First-principles data

formula & space group & case & functional & remark & formation energy [eV] \\
\hline
WMo$_{2}$Ru$_{5}$ & Fmm2 & neutral vacancy on the W sublattice (VW), 32 atoms per supercell, pure elements as reference & SevenNet-0 (machine-learned potential) & - & 2.86 \\
Ga6N5Sb & Pm & neutral N vacancy (site 3 of 5), 24-atom cell, from the pure elements & MACE-MPA-0 (machine-learned potential) & - & 0.64 \\
Cu2MnSiS4 & I-42m & neutral Mn vacancy, 32-atom cell, from the pure elements & r²SCAN & - & 2.64 \\
Li$_{5}$AlS$_{4}$ & P2$_{1}$/m & neutral Al self-interstitial ($\mathrm{Al_{i}}$), 40 atoms per supercell, pure elements as reference & rev-vdW-DF2 & doubtful: it includes the strain energy of another functional's geometry & 4.44 \\